Calculated properties

amorphous InZnO_x (In/Zn = 1/2), In atom (bonded to 6 O; 3.29 Å from the defect) at an O vacancy holding one H (charge +1; as H on metal; the missing O was bonded to 2 In and 2 Zn; nearest metals Zn at 1.9 Å, In at 2.0 Å, Zn at 2.3 Å, In at 2.4 Å and Zn at 3.3 Å) by r²SCAN (remark: not checked against measurements; a learned potential made the glass; without the cell's charged background, about 0.2 eV higher per unit of positive charge; with the core hole its sign may differ) => initial-state In 1s binding-energy shift (relative to its element's mean in the defect-free film) -0.11 eV, initial-state In 1s binding-energy shift (relative to the same atom without the defect) -0.07 eV
amorphous InGaO_x (In/Ga = 2/1), In atom (neighbours O at 2.04, 2.11, 2.16, 2.16, 2.25 and 2.36 Å; nearest metal In at 3.29 Å; 2.29 Å from the defect) at interstitial H (charge +1; as a hydroxyl; nearest metals In at 2.3 Å, In at 2.5 Å, In at 2.8 Å, In at 2.8 Å and In at 2.8 Å) by r²SCAN (remark: not checked against measurements; a learned potential made the glass; without the cell's charged background, about 0.2 eV higher per unit of positive charge; with the core hole its sign may differ) => initial-state In 1s binding-energy shift (relative to its element's mean in the defect-free film) -0.25 eV, initial-state In 1s binding-energy shift (relative to the same atom without the defect) 0.26 eV
amorphous InZnO_x (In/Zn = 2/1), In atom (bonded to 6 O; 3.04 Å from the defect) at an O vacancy holding one H (charge -1; as H on metal; the missing O was bonded to 3 In; nearest metals In at 1.8 Å, In at 2.1 Å, In at 2.7 Å, In at 3.5 Å and In at 3.6 Å) by r²SCAN (remark: not checked against measurements; a learned potential made the glass; it may ionize in a larger cell; metals trap two of the electrons, and in HSE06 such forms are almost never as stable as charge +1; without the cell's charged background, about 0.2 eV higher per unit of positive charge; with the core hole its sign may differ) => initial-state In 1s binding-energy shift (relative to its element's mean in the defect-free film) 0.21 eV, initial-state In 1s binding-energy shift (relative to the same atom without the defect) 0.37 eV
In-Ga-Zn oxide (amorphous, 5:1:6 metal atomic ratio), In atom (bonded to 5 O; 2.76 Å from the defect) at an O vacancy holding one H (charge +1; as H on metal; the missing O was bonded to 3 In and 1 Zn; nearest metals Zn at 2.0 Å, In at 2.3 Å, In at 2.4 Å, In at 2.8 Å and In at 2.8 Å) by r²SCAN (remark: not checked against measurements; a learned potential made the glass; without the cell's charged background, about 0.2 eV higher per unit of positive charge; with the core hole its sign may differ) => initial-state In 1s binding-energy shift (relative to its element's mean in the defect-free film) -0.03 eV, initial-state In 1s binding-energy shift (relative to the same atom without the defect) -0.09 eV
amorphous In-Zn oxide (In:Zn = 1:5), In atom (bonded to 4 O and 1 H; to 5 O without the defect; 1.82 Å from the defect) at an O vacancy holding one H (charge -1; as H on metal; the missing O was bonded to 1 In and 3 Zn; nearest metals Zn at 1.7 Å, Zn at 1.9 Å, In at 2.1 Å, Zn at 2.6 Å and Zn at 2.9 Å) by r²SCAN (remark: not checked against measurements; a learned potential made the glass; it may ionize in a larger cell; metals trap two of the electrons, and in HSE06 such forms are almost never as stable as charge +1; without the cell's charged background, about 0.2 eV higher per unit of positive charge; with the core hole its sign may differ) => initial-state In 1s binding-energy shift (relative to its element's mean in the defect-free film) 0.15 eV, initial-state In 1s binding-energy shift (relative to the same atom without the defect) 0.10 eV
amorphous In-Ga oxide (In:Ga = 3:1), In atom (with a share of the trapped electrons; neighbours O at 2.11, 2.21, 2.23 and 2.24 Å; nearest metal In at 2.81 Å; 2.28 Å from the defect) at an O vacancy holding one H (charge -1; as H on metal; the missing O was bonded to 4 In; nearest metals In at 2.0 Å, In at 2.3 Å, In at 2.3 Å, In at 2.3 Å and In at 3.6 Å) by r²SCAN (remark: not checked against measurements; a learned potential made the glass; it may ionize in a larger cell; metals trap two of the electrons, and in HSE06 such forms are almost never as stable as charge +1; without the cell's charged background, about 0.2 eV higher per unit of positive charge; with the core hole its sign may differ) => initial-state In 1s binding-energy shift (relative to its element's mean in the defect-free film) 0.04 eV, initial-state In 1s binding-energy shift (relative to the same atom without the defect) -0.08 eV
amorphous In-Ga-Zn oxide (In:Ga:Zn = 5:1:3), In atom (bonded to 6 O; 2.68 Å from the defect) at interstitial H (charge +1; as a hydroxyl; nearest metals Zn at 2.6 Å, In at 2.6 Å, In at 2.7 Å, In at 2.7 Å and In at 2.8 Å) by r²SCAN (remark: not checked against measurements; a learned potential made the glass; without the cell's charged background, about 0.2 eV higher per unit of positive charge; with the core hole its sign may differ) => initial-state In 1s binding-energy shift (relative to its element's mean in the defect-free film) 0.36 eV, initial-state In 1s binding-energy shift (relative to the same atom without the defect) 0.23 eV
In-Ga-Zn oxide (amorphous, 3:1:1 metal atomic ratio), In atom (bonded to 5 O; 2.29 Å from the defect) at an O vacancy holding one H (charge +1; as H on metal; the missing O was bonded to 2 In and 2 Zn; nearest metals Zn at 1.5 Å, In at 2.2 Å, In at 2.3 Å, Zn at 2.3 Å and Zn at 3.4 Å) by r²SCAN (remark: not checked against measurements; a learned potential made the glass; without the cell's charged background, about 0.2 eV higher per unit of positive charge; with the core hole its sign may differ) => initial-state In 1s binding-energy shift (relative to its element's mean in the defect-free film) -0.19 eV, initial-state In 1s binding-energy shift (relative to the same atom without the defect) -0.36 eV
amorphous In-Ga-Zn oxide (In:Ga:Zn = 4:1:1), In atom (bonded to 6 O; 2.92 Å from the defect) at two interstitial H from a split H2 (charge 0; as one H on metal and a hydroxyl; the metals nearest to either H are In at 1.8 Å, In at 2.6 Å, In at 2.6 Å, In at 2.6 Å and In at 2.7 Å) by r²SCAN (remark: not checked against measurements; a learned potential made the glass; with the core hole its sign may differ) => initial-state In 1s binding-energy shift (relative to its element's mean in the defect-free film) -0.10 eV, initial-state In 1s binding-energy shift (relative to the same atom without the defect) 0.01 eV
amorphous InGaO_x (In/Ga = 1/2), In atom (neighbours O at 2.06, 2.18, 2.20, 2.20 and 2.31 Å; nearest metal Ga at 2.99 Å; 3.96 Å from the defect) at an O vacancy (charge +2; the missing O was bonded to 3 In and 1 Ga; nearest metals In at 2.3 Å, In at 2.3 Å, Ga at 2.5 Å, In at 2.9 Å and Ga at 3.6 Å) by r²SCAN (remark: not checked against measurements; a learned potential made the glass; includes a lasting rearrangement of the glass; without the cell's charged background, about 0.2 eV higher per unit of positive charge; with the core hole its sign may differ) => initial-state In 1s binding-energy shift (relative to its element's mean in the defect-free film) 0.50 eV, initial-state In 1s binding-energy shift (relative to the same atom without the defect) 0.42 eV
a-In2O3, In atom (bonded to 5 O; 3.89 Å from the defect) at an O vacancy (charge +2; the missing O was bonded to 4 In; nearest metals In at 2.5 Å, In at 2.5 Å, In at 2.5 Å, In at 2.7 Å and In at 3.5 Å) by r²SCAN (remark: not checked against measurements; a learned potential made the glass; without the cell's charged background, about 0.2 eV higher per unit of positive charge; with the core hole its sign may differ) => initial-state In 1s binding-energy shift (relative to its element's mean in the defect-free film) -0.09 eV, initial-state In 1s binding-energy shift (relative to the same atom without the defect) 0.14 eV
low-density amorphous InGaZnO4 (5.24 g/cm³), In atom (bonded to 5 O; to 4 O without the defect; 3.94 Å from the defect) at an O vacancy with one H 3.7 Å away (charge -1; as H on metal; the missing O was bonded to 1 In and 2 Zn; the metals nearest to the vacant site are In at 1.7 Å, Zn at 1.8 Å, Zn at 1.9 Å, Zn at 2.5 Å and Zn at 3.2 Å) by r²SCAN (remark: not checked against measurements; a learned potential made the glass; metals trap two of the electrons, and in HSE06 such forms are almost never as stable as charge +1; without the cell's charged background, about 0.2 eV higher per unit of positive charge; with the core hole its sign may differ) => initial-state In 1s binding-energy shift (relative to its element's mean in the defect-free film) -0.04 eV, initial-state In 1s binding-energy shift (relative to the same atom without the defect) -0.22 eV
In-Ga-Zn oxide (amorphous, 3:1:2 metal atomic ratio), In atom (bonded to 6 O; to 7 O without the defect; 2.93 Å from the defect) at interstitial H (charge +1; as a hydroxyl; nearest metals Ga at 2.3 Å, In at 2.7 Å, In at 2.7 Å, In at 2.9 Å and In at 2.9 Å) by r²SCAN (remark: not checked against measurements; a learned potential made the glass; includes a lasting rearrangement of the glass; without the cell's charged background, about 0.2 eV higher per unit of positive charge; with the core hole its sign may differ) => initial-state In 1s binding-energy shift (relative to its element's mean in the defect-free film) -0.08 eV, initial-state In 1s binding-energy shift (relative to the same atom without the defect) -0.20 eV
amorphous InZnO_x (In/Zn = 5/1), In atom (bonded to 5 O; 4.00 Å from the defect) at an O vacancy (charge +2; the missing O was bonded to 3 In; nearest metals In at 1.9 Å, In at 2.0 Å, In at 2.2 Å, In at 3.7 Å and In at 3.9 Å) by r²SCAN (remark: not checked against measurements; a learned potential made the glass; without the cell's charged background, about 0.2 eV higher per unit of positive charge; with the core hole its sign may differ) => initial-state In 1s binding-energy shift (relative to its element's mean in the defect-free film) -0.12 eV, initial-state In 1s binding-energy shift (relative to the same atom without the defect) 0.15 eV
In-Ga-Zn oxide (amorphous, 2:1:1 metal atomic ratio), In atom (bonded to 6 O; 3.69 Å from the defect) at an O vacancy (charge 0; the missing O was bonded to 1 In, 2 Ga and 1 Zn; nearest metals Ga at 1.6 Å, Ga at 1.6 Å, In at 2.2 Å, Zn at 2.4 Å and In at 3.7 Å) by r²SCAN (remark: not checked against measurements; a learned potential made the glass; with the core hole its sign may differ) => initial-state In 1s binding-energy shift (relative to its element's mean in the defect-free film) 0.25 eV, initial-state In 1s binding-energy shift (relative to the same atom without the defect) 0.07 eV
amorphous In-Ga-Zn oxide (In:Ga:Zn = 2:1:2), In atom (bonded to 6 O; to 5 O without the defect; 3.71 Å from the defect) at an O vacancy (charge +2; the missing O was bonded to 3 In; nearest metals In at 2.3 Å, In at 2.4 Å, In at 2.5 Å, Zn at 3.2 Å and In at 3.4 Å) by r²SCAN (remark: not checked against measurements; a learned potential made the glass; includes a lasting rearrangement of the glass; without the cell's charged background, about 0.2 eV higher per unit of positive charge; with the core hole its sign may differ) => initial-state In 1s binding-energy shift (relative to its element's mean in the defect-free film) 0.04 eV, initial-state In 1s binding-energy shift (relative to the same atom without the defect) 0.01 eV
In-Ga-Zn oxide (amorphous, 2:1:3 metal atomic ratio), In atom (bonded to 5 O; 2.76 Å from the defect) at interstitial H (charge +1; as a hydroxyl; nearest metals In at 2.7 Å, In at 2.8 Å, Zn at 2.8 Å, Zn at 2.8 Å and Ga at 3.1 Å) by r²SCAN (remark: not checked against measurements; a learned potential made the glass; includes a lasting rearrangement of the glass; without the cell's charged background, about 0.2 eV higher per unit of positive charge; with the core hole its sign may differ) => initial-state In 1s binding-energy shift (relative to its element's mean in the defect-free film) -0.04 eV, initial-state In 1s binding-energy shift (relative to the same atom without the defect) 0.07 eV
In-Ga-Zn oxide (amorphous, 3:2:1 metal atomic ratio), In atom (bonded to 5 O; to 6 O without the defect; 2.83 Å from the defect) at an O vacancy holding two H (charge +2; as one H on metal and a hydroxyl; the missing O was bonded to 2 In, 1 Ga and 1 Zn; nearest metals Zn at 1.8 Å, Ga at 1.9 Å, In at 2.8 Å, In at 2.8 Å and In at 3.2 Å) by r²SCAN (remark: not checked against measurements; a learned potential made the glass; without the cell's charged background, about 0.2 eV higher per unit of positive charge; with the core hole its sign may differ) => initial-state In 1s binding-energy shift (relative to its element's mean in the defect-free film) 0.54 eV, initial-state In 1s binding-energy shift (relative to the same atom without the defect) 0.15 eV
amorphous InGaO_x (In/Ga = 1/1), In atom (neighbours O at 2.05, 2.08, 2.17 and 2.24 Å; H at 1.75 Å; nearest metal Ga at 3.14 Å; 1.75 Å from the defect) at an O vacancy with one H 3.4 Å away (charge -1; as H on metal; the missing O was bonded to 3 In and 1 Ga; the metals nearest to the vacant site are In at 1.5 Å, In at 2.0 Å, Ga at 2.2 Å, In at 3.3 Å and Ga at 3.6 Å) by r²SCAN (remark: not checked against measurements; a learned potential made the glass; metals trap two of the electrons, and in HSE06 such forms are almost never as stable as charge +1; without the cell's charged background, about 0.2 eV higher per unit of positive charge; with the core hole its sign may differ) => initial-state In 1s binding-energy shift (relative to its element's mean in the defect-free film) -0.04 eV, initial-state In 1s binding-energy shift (relative to the same atom without the defect) -0.22 eV
In-Ga-Zn oxide (amorphous, 2:3:1 metal atomic ratio), In atom (bonded to 5 O; 3.43 Å from the defect) at interstitial H (charge -1; as a hydroxyl; nearest metals Ga at 2.5 Å, In at 2.7 Å, In at 2.8 Å, In at 3.0 Å and Ga at 3.0 Å) by r²SCAN (remark: not checked against measurements; a learned potential made the glass; it may ionize in a larger cell; metals trap two of the electrons, and in HSE06 such forms are almost never as stable as charge +1; without the cell's charged background, about 0.2 eV higher per unit of positive charge; with the core hole its sign may differ) => initial-state In 1s binding-energy shift (relative to its element's mean in the defect-free film) 0.07 eV, initial-state In 1s binding-energy shift (relative to the same atom without the defect) 0.14 eV
amorphous In-Ga-Zn oxide (In:Ga:Zn = 10:1:1), In atom (bonded to 6 O; 3.60 Å from the defect) at an O vacancy (charge 0; the missing O was bonded to 2 Ga and 1 Zn; nearest metals Ga at 1.5 Å, Ga at 1.7 Å, Zn at 2.1 Å, Ga at 3.2 Å and In at 3.5 Å) by r²SCAN (remark: not checked against measurements; a learned potential made the glass; it may ionize in a larger cell; with the core hole its sign may differ) => initial-state In 1s binding-energy shift (relative to its element's mean in the defect-free film) -0.03 eV, initial-state In 1s binding-energy shift (relative to the same atom without the defect) 0.21 eV
amorphous InZnO_x (In/Zn = 1/1), In atom (neighbours O at 2.08, 2.08, 2.09 and 2.15 Å; nearest metal Zn at 3.27 Å; 1.75 Å from the defect) at an O vacancy (charge +2; the missing O was bonded to 4 In; nearest metals In at 1.7 Å, In at 2.5 Å, In at 2.7 Å, In at 2.7 Å and Zn at 3.5 Å) by r²SCAN (remark: not checked against measurements; a learned potential made the glass; the structure isn't a minimum in HSE06; without the cell's charged background, about 0.2 eV higher per unit of positive charge; with the core hole its sign may differ) => initial-state In 1s binding-energy shift (relative to its element's mean in the defect-free film) 0.55 eV, initial-state In 1s binding-energy shift (relative to the same atom without the defect) 0.56 eV